Calculated properties

Q: What does optB88-vdW give for HfZrSn2S8 (C2/m) (remark: doubtful: it includes the strain energy of another functional's geometry)?
A: The energy relative to the composition-weighted average of ZrSnS4 and HfSnS4 in their Imma forms is 0.031 meV atom⁻¹.